DFT results

Formula  Symmetry  Case  Theory  E_vac − E_VBM [eV]
LuSeO₃Cl  Pnma  (010)-oriented surface, 3.4 Å thin film  HSE06 hybrid DFT  8.1
TiSiO4  P-421m  (001) surface, 17.1 Å film  DFT-LDA  5.4
MgSbSe₂I  C2/m  (010)-oriented surface, 8.1 Å thin film  r2SCAN meta-GGA  5.9
Hf3S2SeTe3  P31m  sheet, 3 layers  r²SCAN+D3(BJ)  4.8